Computed values

Ca2OS [I-42d] by PET-MAD-S 1.6 (machine-learned potential) → frequency of the lowest Γ-point optical mode (negative values denote imaginary frequencies) 106.1 cm-1
CaTcF6 [R-3] by PET-MAD-S 1.6 (machine-learned potential) → frequency of the lowest Γ-point optical mode (negative values denote imaginary frequencies) 57.60 cm-1
InSb4Al2N7 [R3m] by PET-OMAD-S (machine-learned potential) → frequency of the lowest Γ-point optical mode (negative values denote imaginary frequencies) -34.79 cm-1
Ti7Co [Pm-3] by MACE-MPA-0 (machine-learned potential) → frequency of the lowest Γ-point optical mode (negative values denote imaginary frequencies) 93.18 cm-1
Cd2ZnSe2Te [I-4m2] by Stillinger-Weber (force field) → frequency of the lowest Γ-point optical mode (negative values denote imaginary frequencies) 69.59 cm-1
V5MnFe4 [P4/mmm] by SevenNet-l3i5 (machine-learned potential) → frequency of the lowest Γ-point optical mode (negative values denote imaginary frequencies) 34.79 cm-1
La2TaN3O [Immm] by HISS → frequency of the lowest Γ-point optical mode (negative values denote imaginary frequencies) -135.0 cm-1
Pd7Cu [I4/mmm] by SevenNet-l3i5 (machine-learned potential) → frequency of the lowest Γ-point optical mode (negative values denote imaginary frequencies) 96.20 cm-1
CCl3F3Si [C2/m] by HSE06+D3 → frequency of the lowest Γ-point optical mode (negative values denote imaginary frequencies) 18.23 cm-1
NbIrSi [F-43m] by PET-OMat-S (machine-learned potential) → frequency of the lowest Γ-point optical mode (negative values denote imaginary frequencies) 236.8 cm-1
rutile-type NiF2 by PBEsol (remark: doubtful) → frequency of the lowest Γ-point optical mode (negative values denote imaginary frequencies) 49.32 cm-1
Mg3Sc2Co2 [C2/m] by MACE-MPA-0 (machine-learned potential) → frequency of the lowest Γ-point optical mode (negative values denote imaginary frequencies) 110.2 cm-1
half-Heusler MgCuSb by PET-OMat-S (machine-learned potential) → frequency of the lowest Γ-point optical mode (negative values denote imaginary frequencies) 156.2 cm-1
Au5GaP [P4/mmm] by PBEsol → frequency of the lowest Γ-point optical mode (negative values denote imaginary frequencies) 35.87 cm-1
UAl3 [Pm-3m], +0.75% uniaxial strain along [001] by PBEsol (remark: not the ground state) → frequency of the lowest Γ-point optical mode (negative values denote imaginary frequencies) 182.2 cm-1
BeHg2ZnTe4 [R3m] by PBEsol → frequency of the lowest Γ-point optical mode (negative values denote imaginary frequencies) 18.07 cm-1
Ga2Al2BAs5 [R3m] by SevenNet-0 (machine-learned potential) → frequency of the lowest Γ-point optical mode (negative values denote imaginary frequencies) 41.30 cm-1
PbNbO3 [Pm-3m] by PBEsol → frequency of the lowest Γ-point optical mode (negative values denote imaginary frequencies) 34.74 cm-1, reflectivity R(λ = 589 nm) 18.73 %, refractive index at a wavelength of 589 nm 0.607, optical constant k at λ = 589 nm 0.637, refractive index at a wavelength of 193 nm 2.471, optical constant k at λ = 193 nm 2.077
KBa2O6Br [R-3] by PBEsol → frequency of the lowest Γ-point optical mode (negative values denote imaginary frequencies) 47.19 cm-1, orientationally averaged electronic relative permittivity ε_r,∞ 3.905, reflectivity R(λ = 589 nm) 13.96 %, refractive index at a wavelength of 589 nm 2.192, optical constant k at λ = 589 nm 0.035, refractive index at a wavelength of 193 nm 2.636
Y4SeTe2 [R-3m] by PBEsol → frequency of the lowest Γ-point optical mode (negative values denote imaginary frequencies) 61.69 cm-1
Sn3As2Se6 [P-3] by PET-MAD-S 1.6 (machine-learned potential) → frequency of the lowest Γ-point optical mode (negative values denote imaginary frequencies) 43.16 cm-1
Co5Fe3 [Cmmm] by MEAM (force field) → frequency of the lowest Γ-point optical mode (negative values denote imaginary frequencies) 78.34 cm-1
MgZr3N4 [Pm-3m] by PET-OMat-S (machine-learned potential) → frequency of the lowest Γ-point optical mode (negative values denote imaginary frequencies) 186.9 cm-1
C8H12O4 [P-1], P = 2 GPa by rVV10 → frequency of the lowest Γ-point optical mode (negative values denote imaginary frequencies) 95.58 cm-1